First-principles data

Task: estimate the r2SCAN+U+rVV10 result for PdCrCl6 [P2/c].
Answer: mass density 3.40 g/cm3 and decomposition energy (negative if stable) 14 meV/atom

Q: What does DFT (r2SCAN) give for RbOsO3F3 [R3]?
A: The mass density is 4.65 g/cm3, the decomposition energy (negative if stable) is -64 meV/atom and the cohesion energy is 4.36 eV per atom.

Q: What does r2SCAN+D4 give for Hg5O4I2 [P-1]?
A: The mass density is 7.96 g/cm3 and the decomposition energy (negative if stable) is 72 meV/atom.

Q: What does DFT (PBE) give for NaAlTe2 [Pna21]?
A: The mass density is 3.58 g/cm3, the decomposition energy (negative if stable) is 7 meV/atom and the cohesion energy is 3.02 eV per atom.

Task: estimate the r2SCAN+rVV10 result for PdB2S4 [C2/m].
Answer: mass density 3.24 g/cm3, decomposition energy (negative if stable) 76 meV/atom and cohesion energy 4.60 eV per atom

Q: What does r2SCAN+rVV10 give for LiInI4 [I-4]?
A: The mass density is 4.38 g/cm3, the decomposition energy (negative if stable) is 1 meV/atom and the cohesion energy is 2.54 eV per atom.

Task: estimate the DFT (r2SCAN) result for Si3H3OBr7·2H2O [P1].
Answer: mass density 2.50 g/cm3, decomposition energy (negative if stable) 158 meV/atom and cohesion energy 3.31 eV per atom

Task: estimate the DFT (r2SCAN) result for Ba2NiIrO6 [R-3m].
Answer: mass density 7.64 g/cm3, decomposition energy (negative if stable) 10 meV/atom and cohesion energy 5.21 eV per atom

Q: What does r2SCAN+U give for CuCrF6 [P-31c]?
A: The mass density is 4.44 g/cm3 and the decomposition energy (negative if stable) is 13 meV/atom.

Task: estimate the r2SCAN+D4 result for NH4PCl4 [P21].
Answer: mass density 1.75 g/cm3 and decomposition energy (negative if stable) 31 meV/atom

Task: estimate the r2SCAN+U result for RbCoO2 [Pbca].
Answer: mass density 4.50 g/cm3 and decomposition energy (negative if stable) -5 meV/atom
When it is measured, the density is 4.46 g/cm³ (orthorhombic, powder, directly measured, not X-ray density).

Q: What does DFT (r2SCAN) give for Hf3SiC2 [P63/mmc]?
A: The mass density is 11.21 g/cm3, the decomposition energy (negative if stable) is 58 meV/atom, the cohesion energy is 7.45 eV per atom and the DOS(E_F) is 0.27 per eV per atom.